DFT results

| Formula | Symmetry | Method | Result |
|---|---|---|---|
| CaFe4(PO4)4 | P1 | r²SCAN+U | formation energy -2.3 eV/atom |
| HfUSrS6 | P-31c, no. 163 | r²SCAN+rVV10 | principal component of the electric field gradient at the hafnium site -6.48 ×10²¹ V/m²; asymmetry parameter of the electric field gradient at Hf 0.00; magnitude of the Hf quadrupole coupling constant 528 MHz; position of the highest-frequency peak in the hafnium NQR spectrum 113 MHz; principal component of the electric field gradient at the sulfur site 1.40 ×10²¹ V/m²; asymmetry parameter of the electric field gradient at S 0.59 |
| Pd4Al3Si | R3 | r²SCAN | reflectivity (450 nm) 48 %; reflectivity (550 nm) 52 %; reflectivity (633 nm) 50 %; reflectivity (650 nm) 48 % |
| Cu3Pd4As | I4/mmm, no. 139 | r²SCAN | absorption cross section per particle volume (C_abs/V) for a small sphere immersed in water, 400 to 700 nm 20 μm²/μm³; absorption cross section per particle volume (C_abs/V) for a small sphere immersed in water, 700 to 1350 nm 4.7 μm²/μm³ |
| K7SrBi2B15O30 | R32 | r²SCAN | bulk modulus B 43.2 GPa |
| Ga2CaSe2S2 | Cccm, no. 66 | r²SCAN | hole mass along the b-axis 0.38 m₀; hole effective mass along a 1.1 m₀; hole effective mass along c 1.8 m₀ |
| Sc4Au5Al | P4/mmm | r²SCAN | Fermi-level DOS projected onto Sc 3d orbitals (per eV per Sc atom) 0.82; Fermi-level DOS projected onto Au 5d orbitals (per eV per Au atom) 0.10; Fermi-level DOS projected onto Al 3p orbitals (per eV per Al atom) 0.42 |
| rhenium tetrabromide (ReBr4) | C2/m, no. 12 | r²SCAN+rVV10 shifted to the HSE06 gap | refractive index along a* (λ = 589 nm) 2.59; RI at 589 nm (along c) 4.37; refractive index at 589 nm for light polarized along b 5.66 |
| Ag4SrSb2 | R-3m, no. 166 | r²SCAN | Im ε_inter at ħω = 0.5 eV 8.5; Im ε_inter at ħω = 0.75 eV 2.5; Im ε_inter at ħω = 1 eV 1.6; Im ε_inter at ħω = 1.25 eV 4.7; Im ε_inter at ħω = 1.5 eV 9.2; Im ε_inter at ħω = 2 eV 23 |
| Bi3Mg4 | I-43d, no. 220 | r²SCAN+rVV10 | average Mg Bader charge 1.52 e; average Bi Bader charge -2.03 e |
| C20H30N8O8 | P-1, no. 2 | r²SCAN+rVV10 | formation energy relative to the convex hull 277 meV per atom; cohesive energy of the solid 4.57 eV/atom; calculated density 1.44 g/cm^3 |
| Zr6AlSb2 | P-62m | r²SCAN | shear modulus 58.4 GPa; tensile modulus 150 GPa; ν 0.28; calculated density 6.77 g/cm^3; bulk modulus B 111 GPa; elastic anisotropy (universal index) 0.22 |